Computed values

1. MgTiRh4Zn2 intermetallic (space group P4/mmm, no. 123), P4/mmm order with 100% unlike pairs: r²SCAN mean atomic volume 13.9 Å³/atom